crystal & space group & case & functional & remark & result & experimental value \\
\hline
ordered PtTe$_{0.25}$S$_{0.75}$Se & P3, trigonal & neutral platinum-on-selenium antisite defect (site 2 of 2), 36-atom host supercell & HSE06 & - & calculated widest gap in the density of states around E$_{F}$ 0.626 eV; calculated highest occupied to lowest unoccupied eigenvalue gap 0.626 eV & - \\
3C-SiC & F-43m & (110) surface, 4.7 Å film, hydrogen-capped & PBE0@PBE & - & calculated minimum vertical band gap 4.530 eV & bulk SiC (cubic, F-43m): smallest direct gap = 6.0 eV (300 K) \\
corundum-type In$_{2}$O$_{3}$(0001) surface & R$\bar{3}$c, rhombohedral & 9.7 Å thick film & PBEsol+D3(BJ) & - & VBM depth below vacuum 6.58 eV & In2O3 (Ia-3): ionisation energy = 8.15 eV \\
ordered CaHf$_{0.75}$Zr$_{0.25}$Te$_{3}$ & P$\bar{1}$, triclinic & - & HSE06 & - & calculated electronic band gap 0.63 eV & - \\
NbSrO$_{3}$ & R$\bar{3}$m, rhombohedral & - & PBE & - & density of states N(E) averaged over approximately E$_{F}$ ± 0.4 eV 0.236 states/eV per atom & - \\
Li$_{2}$KPS$_{4}$(100) surface & I$\bar{4}$2m, tetragonal & 16.3 Å thick film & PBEsol & - & calculated electronic band gap 2.38 eV & - \\
matlockite PbFCl(100) surface & - & 6.1 Å thick film & revPBE & doubtful: it includes the strain energy of another functional's geometry & surface formation energy 0.16 J/m2 & - \\
hexagonal CdSe & - & neutral interstitial selenium, Cd-rich case, periodic cell with 36 atoms & PBE+D3(BJ) & doubtful: it includes the strain energy of another functional's geometry & formation enthalpy 2.64 eV & - \\
C15 Al$_{2}$Sc & Fd$\bar{3}$m, cubic & zirconium replacing scandium, 1 out of 8 & r²SCAN+SOC & - & density of states N(E) averaged over approximately E$_{F}$ ± 0.4 eV 0.469 states/eV per atom & - \\
Zn$_{3}$S$_{2}$Te & R3, rhombohedral & - & Stillinger-Weber (force field) & - & elastic stiffness constant C$_{44}$ 29.78 GPa; maximum phonon frequency at Γ (simulation cell) 434.6 cm⁻¹ & - \\
Cd$_{3}$STe$_{2}$(100) surface & I$\bar{4}$m2, tetragonal & 4.5 Å thick film & HSE06@PBE & - & calculated electronic band gap 2.32 eV & - \\
half-Heusler FeVSb(110) surface & - & 6.1 Å thick film & PBE & doubtful: it includes the strain energy of another functional's geometry & surface formation energy 1.85 J/m2 & - \\
Si3GeSn2 & Imm2 & (100) surface, 6.2 Å film, hydrogen-capped & HSE06 & - & calculated electronic band gap 1.74 eV & - \\
marcasite RuP$_{2}$ & - & - & r²SCAN+rVV10 & - & calculated widest gap in the density of states around E$_{F}$ 0.621 eV; calculated highest occupied to lowest unoccupied eigenvalue gap 0.621 eV & optical gap = 1.0 eV (298 K, approximate, sintered sample, diffuse reflectance) \\
Sr2Bi2O4BrCl & Amm2 & - & PBE & - & electron band mass 0.64 m₀ & - \\
ordered Sn$_{0.25}$Ge$_{0.75}$ & R3m, rhombohedral & - & PBEsol & - & formation enthalpy 0.04 eV/atom & - \\
Ni$_{4}$Co$_{2}$PtIrSi$_{8}$ & Cm, monoclinic & - & PBEsol & - & volume per atom 12.5 A^3/atom & - \\
In$_{2}$Ag$_{9}$Au & P4/mmm, tetragonal & aluminum replacing indium, 1 out of 4 & AM05 & doubtful: it includes the strain energy of another functional's geometry & ΔE$_{sub}$ -0.13 eV & - \\
rock salt ScN(001) surface & Fm$\bar{3}$m, cubic & 17.9 Å thick film & PET-OMAD-S (machine-learned potential) & - & surface formation energy 1.36 J/m2 & - \\
Ga3Al4As4Sb3 & Cm & Sn substituting for Al (site 3 of 4), 1 in 12 & r2SCAN & - & calculated widest gap in the density of states around E$_{F}$ 0.327 eV; calculated highest occupied to lowest unoccupied eigenvalue gap 0.000 eV & - \\
costibite CoSbS(100) surface & - & 7.2 Å thick film & r2SCAN & - & vacuum work function 4.89 eV & - \\
Bi4O4Br3Cl & I4mm & - & PBE+D3(BJ) & - & density 7.967 g cm⁻³; avg. NN distance r$_{NN}$ 2.608 Å; cell parameter a 5.555 Å; lattice parameter c 15.87 Å; mean Br–neighbor distance (18 nearest neighbors) 3.595 Å; mean Cl–neighbor distance (18 nearest neighbors) 3.559 Å & - \\
PtNi & - & (110) film, around 12 Å thick, {100} surface in the parent cubic setting & PBE & - & cell parameter a 3.633 Å; unit cell dimension b 3.840 Å; avg. NN distance r$_{NN}$ 2.609 Å; height difference Δz between the highest and lowest atoms 9.556 Å & - \\
L12 AuCu$_{3}$(111) surface & Pm$\bar{3}$m, cubic & 6.4 Å thick film & WC & doubtful: the k-mesh, or the interpolation on it, may be too coarse & density of states N(E) averaged over approximately E$_{F}$ ± 0.2 eV 0.511 states/eV per atom & - \\